Computed values

BEEF-vdW on rescaled rev-vdW-DF2 geometries predicts that Hf substituting for one N atom 0.8 Å below the N-terminated (101̄1) surface of TaN in the ε phase (off-site relaxation of Hf) (remark: the same calculation in rev-vdW-DF2 missed its lab check on pure metals) has an energy to substitute Hf for N, with Hf from Hf(s) and N released as gaseous NH₃ minus 3/2 H₂ of 2.03 eV.

RPBE on r2SCAN geometries gives Ti substituting for Ta in amorphous Ta₄₀W₃₅Si₂₅ (arithmetic mean over sites) (remark: not checked against measurements; a learned potential made the glass; only 2 sites gave a value) a formation energy of the substitutional atom, bulk Ti and Ta references of -0.42 eV.

DFT-r2SCAN predicts that V at an Ta site in a-Ru₃₇Ta₃₇N₂₆ (arithmetic mean over sites) (remark: not checked against measurements; a learned potential made the glass; only 2 sites gave a value) has a formation energy of the substitutional atom, bulk V and Ta references of 0.40 eV.

BEEF-vdW on rescaled rev-vdW-DF2 geometries gives Si-terminated C49-TiSi₂(021) with Nb in place of one Si atom in the top plane (axis setting a < c < b) (remark: the same calculation in rev-vdW-DF2 missed its lab check on pure metals; the real surface would probably be partly covered by its own adatoms; metastable, as the impurity lies lower away from the site) a substitution energy E_sub (Nb on the Si site, elemental solid reference states) of 1.35 eV and a segregation energy relative to the equivalent site 5.4 Å below the surface (negative if this site is favored) of 0.10 eV.